Crystal & Case & Method & Remark & Result \\
\hline
gas-phase reaction Ti(C5Me5)(OMe)3 + H2 → Ti(C5Me5)H(OMe)2 + MeOH & - & PBE0-D3(BJ) & - & magnitude of the transition state's imaginary frequency 984 cm-1; H-H distance in the transition state (breaking bond) 1.032 Å; Ti-O distance in the transition state (breaking bond) 2.101 Å; O-H distance in the transition state (forming bond) 1.198 Å; Ti-H distance in the transition state (forming bond) 1.944 Å \\
4-layer WS$_{2}$ system with the bottom-to-top layer order AbA, CaC, AbA, BcB & stacking written from the bottom layer up, anion sites capitalized & r²SCAN+rVV10 & not checked against measurements & interlayer binding energy (per interface) 22.20 meV/Å² \\
gaseous S2Cl2 & name: disulfur dichloride & CCSD(T)//ωB97X-D3(BJ) & not checked against measurements & vertical electron affinity 0.47 eV; anion vertical detachment energy 3.35 eV \\
single Y vacancy at the Y-terminated YSi(010) surface (CrB type) & most stable termination, unreconstructed & RPBE + transition-state theory with r²SCAN vibrations & the same calculation in r2SCAN missed its lab check on pure metals' adatoms; uses lower magnetic states in which it wasn't relaxed; this ideal face wouldn't be stable in equilibrium & log10 of the defect's own diffusion coefficient in cm²/s at 300 °C (along [001]) -23.8; log10 of the surface mass-transport diffusivity δD in cm³/s at 100 °C (along [001], stoichiometric crystal) -50.6; log10 of the surface mass-transport diffusivity δD in cm³/s at 300 °C (along [001], stoichiometric crystal) -36.2; log10 of the surface mass-transport diffusivity δD in cm³/s at 400 °C (along [001], stoichiometric crystal) -32.2 \\
baddeleyite-type HfO$_{2}$ & substitutional iron on the hafnium site, spin-2 center in the 0 charge state, symmetry close to C1 & DD-PBE0 on HSE06 geometries & the ground state is unsure & net spin on all the Fe atoms 3.72 electrons; net spin on all the Hf atoms 0.03 electrons; net spin on all the O atoms 0.25 electrons \\
a-Si$_{3}$N$_{4}$ with 4.3 NH$_{2}$ sites and 4.3 NH sites per nm² of surface & Cl atom (bonded to Ta; accepting an H bond from N; one of 5 alike) of intact adsorbed TaCl5, adsorbate coverage of 0.86 per nm² & r²SCAN ΔSCF on r²SCAN+rVV10 geometries & not checked against measurements; one small patch, and a learned potential made the glass; the surface is metastable, as it has a lower form; a bond of the surface opens & core-level Cl 2p3/2 binding-energy shift (relative to Cl bonded to Ta in gaseous TaCl5, 2.32 Å from its heavy neighbour) -2.98 eV; initial-state part of the Cl 2p3/2 shift (relative to Cl bonded to Ta in gaseous TaCl5, 2.32 Å from its heavy neighbour) -2.06 eV; final-state (screening) part of the Cl 2p3/2 shift (relative to Cl bonded to Ta in gaseous TaCl5, 2.32 Å from its heavy neighbour) -0.92 eV \\
bare tungsten(110) & reaction HfCl4 → HfCl3* + Cl* at a full inhibitor layer of 1-hexyne (bound by BuCCH → C6H9* + ½ H2; 5.4 per nm²), 1.48 nm² periodic slab model & optB88-vdW//r²SCAN+rVV10 & not checked against measurements; the inhibitors move aside, over an unknown barrier; the top may be a constrained point on the way into the layer & transition-state energy (relative to the separated reactants) 1.60 eV; shift of the transition-state energy by the inhibitor (inhibited less uninhibited surface, each at its best site) 4.05 eV \\
HI on Al/Sc-terminated Al$_{3}$Sc(111) & - & rev-vdW-DF2 & this method missed its lab check on binding energies & harmonic free energy of adsorption at 10 Pa (200 °C) 0.51 eV; harmonic free energy of adsorption at 10 Pa (300 °C) 0.72 eV; harmonic free energy of adsorption at 10 Pa (400 °C) 0.93 eV \\